Calculated properties

With r2SCAN meta-GGA, we obtain for the 13 O atoms (those within 4 Å of the defect) at interstitial H (charge -1; as H on metal; nearest metals Ga at 1.6 Å, Ga at 2.0 Å, Ga at 2.7 Å, Ga at 2.8 Å and Ga at 3.2 Å) in amorphous Ga2O3 (remark: not checked against measurements; a learned potential made the glass; usually not the lowest form at this charge; without the cell's charged background, about 0.2 eV higher per unit of positive charge) a mean initial-state O 1s binding-energy shift (relative to the same atoms without the defect) of -0.04 eV.

Calculations on P substituting for W at the (114)[1-10] symmetric tilt grain boundary in C11b WSi2 (one solute atom per 0.82 nm²) with RPBE (remark: not checked against measurements) yield a Rice-Wang change in the work of separation per solute atom (negative if embrittling) (solute at its most stable site on either fracture surface) of -2.45 eV.

With r2SCAN meta-GGA, we obtain for Ag on a lattice site (AgC) in diamond (carbon) (charge-state-specific ground-state geometry) (remark: the spin is unsure) a lowest principal value of the elastic dipole (positive if it expands the crystal) (charge -1, Fermi level at the valence band top) of 35.7 eV, a middle principal value of the elastic dipole (positive if it expands the crystal) (charge -1, Fermi level at the valence band top) of 36.4 eV and a highest principal value of the elastic dipole (positive if it expands the crystal) (charge -1, Fermi level at the valence band top) of 51.1 eV.

With B3LYP-D4/C-PCM, we obtain for the second transition state in the aqueous cleavage of the Si-O bond of Si(OH)F2-OH by water (3 further explicit waters, in pure water, associative path; at this point: Si-O breaks and 2 H transfers) a Si-O distance (bond to the leaving group) of 1.804 Å and a magnitude of the imaginary frequency of 206 cm-1.

With ωB97M-V//ωB97X-D3(BJ), we obtain for the gas-phase dissociation ZrCl2(OH)⁻ → ZrCl(OH) + Cl⁻ (remark: not checked against measurements; a ground state's spin is unsure) a dissociation energy at 0 K of 2.81 eV.

With LAK with a full core hole on r2SCAN geometries, we obtain for an O atom (neighbours Ga at 1.86 Å (which has 4 O), Zn at 1.94 Å (4 O), Zn at 2.06 Å (4 O), Zn at 2.09 Å (5 O); 2.32 Å from the defect) at an O vacancy (charge +2; the missing O was bonded to 1 In and 3 Zn; nearest metals Zn at 2.1 Å, In at 2.2 Å, Zn at 2.7 Å, Zn at 2.8 Å and Ga at 3.3 Å) in amorphous InGaZnO4 of low density (5.53 g/cm³) (1 eV broadening, energy scale calibrated to ZnO's measured peak) (remark: such values missed their lab check; a learned potential made the glass) an onset of the O K-edge absorption (where the cross-section reaches 0.25 Mb) of 532.34 eV, a centroid of the O K-edge absorption (over 528 to 548 eV) of 538.74 eV, a peak energy of the O K-edge absorption (1st of 2 peaks) of 534.6 eV and a peak energy of the O K-edge absorption (2nd of 2 peaks) of 542.6 eV.

With r2SCAN + Landauer transport, we obtain for the asymmetric 51.7° grain boundary (6 -8 5)/(2 0 -1) (Σ25) in fcc Ir (remark: this method missed its lab check) a specific resistance of 0.608 fΩ m², a mean electron reflection probability (incident from the (6 -8 5) grain) of 53.4 %, a mean electron reflection probability (incident from the (2 0 -1) grain) of 56.0 % and a Landauer conductance per area of 0.9005 ×10¹⁵ S/m².

Calculations on one Ne atom in densified a-SiO2 with r2SCAN+rVV10 (remark: not checked against measurements; the glass is a bond-switching model) yield a solution energy at the lowest site (from the free gas, negative if bound, median over 5 cells) of -0.14 eV and a solution energy at the lowest site with zero-point energy (from the free gas, negative if bound, median over 5 cells) of -0.13 eV.

Calculations on a defect pair of Si-site P and Si-site C (PSi–CSi) in beta-silicon nitride (charge 0, C1 symmetry, local vibrational mode: the 3rd highest of 4, mostly of atoms other than the defect's P and C, in a phonon gap) with r2SCAN meta-GGA (remark: its lab check passed, but had no case like this) yield a harmonic wavenumber of 817 cm-1 and a harmonic wavenumber (¹⁵N in place of ¹⁴N at an N 1.46 Å from the defect's C) of 804 cm-1.

Calculations on the reaction N(CH3)3* → CH3N(CH2)CH3* + H* on Al/Co-terminated CoAl(110) with r2SCAN+rVV10//rev-vdW-DF2 (remark: the same calculation in rev-vdW-DF2 missed its lab check; the slab's lower magnetic state isn't used) yield an activation barrier from the adsorbed reactant of 0.46 eV and an energy of the transition state relative to the gas-phase reactant of -0.51 eV.

With B2GP-PLYP-D3(BJ)//ωB97X-D3(BJ), we obtain for the gas-phase dissociative electron attachment e⁻ + Nb(NtBu)H3 → NbH3 + NtBu⁻ (remark: not checked against measurements; a structure keeps a stray imaginary mode) a thermochemical threshold energy at 0 K of 6.16 eV.

Calculations on HfO2 (Pca2₁) doped with Ce at 18.8% of the cation sublattice (zero pressure, one Hf26Ce6O64 SQS) with r2SCAN+rVV10 yield a volume per cation site of 34.66 Å³ and a mean polar displacement of the anions from their fluorite sites of 0.254 Å.

Calculations on the gas-phase ion-pair formation e⁻ + AlCl2(NC4H8) → AlCl(NC4H8)⁺ + Cl⁻ + e⁻ (ligand: pyrrolidino) with r2SCAN-D4//ωB97X-D3(BJ) (remark: not checked against measurements) yield a thermochemical threshold energy at 0 K of 8.51 eV.

With ωB97M-V//ωB97X-D3(BJ), we obtain for the reaction SeOBr2(g) + e⁻ → SeOBr⁻(g) + Br(g) (remark: not checked against measurements; a ground state's spin is unsure) a thermochemical threshold energy at 0 K of -0.74 eV.

Calculations on the reaction Mo(CH2CHCH2)4(g) + 12 H2O(g) → Mo(s) + 12 CO(g) + 22 H2(g) with RPBE//rev-vdW-DF2 (remark: this method missed its lab check, putting depositions too far uphill) yield an electronic reaction energy of 17.11 eV, a reaction free energy with each gas at 1 bar (200 °C) of -0.86 eV, a reaction free energy with each gas at 1 bar (300 °C) of -3.64 eV and a reaction free energy with each gas at 1 bar (400 °C) of -6.45 eV.

Calculations on the aqueous cleavage of the Ge-Ge bond of Ge(GeH3)(OH)2-GeH3 (a cluster model of germanium) by water (helped by ethylenediamine) (3 added explicit waters, c(etchant) = 1 mol/L, along the associative path) with B3LYP-D4/C-PCM (remark: this method missed its lab check; ωB97M-V's barriers for Ge and SiGe are far above those from measured etch rates) yield a Gibbs energy rise at 25 °C (between the two points that set ωB97M-V's barrier) of 83.0 kJ/mol.

Calculations on the transition state in the aqueous cleavage of the Sn-O bond of Sn(OH)2F-OSn(OH)3 (a cluster model of SnO2) by acid hydrolysis with H3O⁺ (3 further explicit waters, etchant at 1 mol/L, hydrolysis; at this point: Sn-O breaks) with B3LYP-D4/C-PCM yield a Sn-O distance (bond to the leaving group) of 3.292 Å and a magnitude of the imaginary frequency of 50 cm-1.

Calculations on the etch step (*Ge)3GeH + HF(g) + HF(g) → (*Ge)3GeF + HF(g) + H2(g) (HF replacing H, with a second HF as the proton's relay) on (111) surface of germanium with every outermost atom terminated by a single hydrogen atom (1.25 nm² surface cell) with r2SCAN+rVV10 yield a lower bound on the transition state's imaginary frequency of 670 cm-1.

With detailed balance with unit sticking on RPBE//rev-vdW-DF2, we obtain for Ru(chd)(CO)3 adsorbed on Ru(10-11) (chd: 1,3-cyclohexadiene) (remark: the same calculation in rev-vdW-DF2 missed its lab check on binding energies; some starts fell apart, so it may be short-lived) a log10 of the desorption rate constant in s⁻¹ (200 °C) of 2.3, a log10 of the desorption rate constant in s⁻¹ (300 °C) of 5.3 and a log10 of the desorption rate constant in s⁻¹ (400 °C) of 7.5.

Calculations on Bi-site Nb (NbBi) in Aurivillius-phase strontium bismuth tantalate (Cmc2_1) with r2SCAN meta-GGA (remark: the spin is unsure) yield a unpaired electrons (charge +2) of 0.0 and a unpaired electrons (charge +1) of 1.

Calculations on the reaction Al(N(CH3)2)2* + TiCpCl3* → Al(N(CH3)2)2Cl* + TiCpCl2* on Al-terminated γ-TiAl(110) with RPBE//rev-vdW-DF2 (remark: may include the slab's own magnetism; close to its periodic image, so may depend on the cell's size; a lower minimum lies just before the saddle) yield an activation barrier from the separately adsorbed reactants of 0.54 eV.

Calculations on the dissociation of gaseous AgCl(N2) into AgCl and N2 with CCSD(T)//ωB97X-D3(BJ) (remark: not checked against measurements) yield a bond dissociation energy at 0 K of 0.55 eV.

With optB88-vdW//rev-vdW-DF2, we obtain for the reaction CH4* → CH3* + H* on Al-terminated RuAl(100) precovered with 5.6 CH3 per nm² (surface cell area 1.07 nm²) (remark: not checked against measurements; the layer rearranges into a higher form than its reference, and a lower one may exist) a reaction energy (each species adsorbed separately) of 0.44 eV.

Calculations on slip by [0001] on (10-10) in InAs (P63mc) (between atomic planes 2.49 Å apart) with LDA on r2SCAN geometries (remark: not checked against measurements; the true top may lie between two points) yield a unstable stacking fault energy (relaxed only along the normal) of 1108 mJ/m².